Calculations on amorphous indium gallium zinc oxide (In:Ga:Zn = 2:1:3 in atomic ratio) with interstitial hydrogen (averaged over sites) with HISS (remark: a learned potential made the glass; not checked against measurements; in r2SCAN it would probably ionise first at some sites) yield a lowest single-hop barrier (charge -1, H moves among the metals) of 0.87 eV.
With HISS, we obtain for interstitial H in amorphous In-Ga-Zn oxide (In:Ga:Zn = 3:1:2) (mean over sites) (remark: a learned potential made the glass; not checked against measurements; only 8 of 28 sites gave a value; in r2SCAN it would probably ionise first at some sites; a larger cell would probably lower r2SCAN's barrier at most sites) a lowest single-hop barrier (charge -1, from H on metal to a hydroxyl) of 1.49 eV.